Y₄SiGeS₂ (I4̄m2, No. 119), (100) surface, 11.3-Å-thick slab by SG4 => DOS near EF (about ±0.2 eV) 0.237 states/eV per atom